DFT results

Compound & Space group & Case & Theory & Formation energy per atom [eV/atom] & measured \\
\hline
W8Sb16O47S & #1 & - & HSEsol & -1.7 & - \\
LaBiO3 & R3c & - & DFT (r2SCAN) & -2.5 & - \\
Zr2N & #141 & - & r2SCAN+rVV10 & -1.4 & - \\
Zr3Ru4Al12 & #194 & - & DFT (r2SCAN) & -0.7 & - \\
ordered InPSe1.5S2.5 & #3 & - & HSE06+D3 & -0.4 & - \\
La2WO6 & #19 & - & DFT (r2SCAN) & -3.3 & La2WO6 (phase not stated): formation enthalpy = -2807 kJ/mol \\
YMnBi2 & #129 & - & DFT (r2SCAN) & -0.5 & - \\
Ba3Bi2Al2O3 & #155 & - & DFT (r2SCAN) & -2.2 & - \\
KLa3GeTe3 & I4132 & - & r2SCAN+rVV10 & -1.6 & - \\
Co3Zn2 & #92 & - & DFT (r2SCAN) & 0.0 & - \\
CaNiSb & #187 & spin-restricted & DFT (r2SCAN) & -0.7 & - \\
Na9Ag3BiNb3O16 & #160 & - & r2SCANh & -1.9 & - \\
TbBi2O4Cl & #123 & - & hybrid DFT (HSE06) & -2.1 & - \\
Mn2AlTe4 & #62 & - & DFT (r2SCAN) & -0.5 & - \\
Gd4O3(O2)3 & #8 & - & r2SCAN+rVV10 & -2.8 & - \\
ordered Mg0.2Cd0.8O & #87 & - & DFT (r2SCAN) & -1.6 & - \\
Ni2Mn2Th5N9 & #71 & - & r2SCAN+rVV10 & -1.4 & - \\
Co3Pt & P2/c & - & DFT (r2SCAN) & 0.0 & - \\
MgTeO3 & #62 & - & DFT (PBEsol) & -1.8 & - \\
Li2WO2(OH)4 & #12 & - & r2SCAN+D4 & -1.7 & - \\
Li4Sr2YAlSiN6 & #8 & - & DFT (r2SCAN) & -1.1 & - \\
Gd12CuIn3O24 & #148 & - & DFT (r2SCAN) & -3.2 & - \\
AgHg & #51 & - & DFT (PBEsol) & 0.0 & - \\
Ta2C & #166 & - & DFT (r2SCAN) & -0.7 & Ta2C (P-3m1): formation enthalpy = -51 kcal/mol (298 K) \\